Computed values

Formula, Space group, Theory, r2SCAN Reuss-averaged bulk modulus at 300 K [GPa]
BaSiF6 (barium hexafluorosilicate), R-3m, "r2SCAN, Reuss's bound at 300 K", 55.4